Simulation summary

1. HfPdNiAl (space group P-3m1), (11-20) surface, 10.4 Å film: r²SCAN work function Φ 4.41 eV